First-principles data

1. hexagonal Ti-Al compound Ti4Al3 (space group #191): DFT-LDA average volume per atom 15.5 Å^3/atom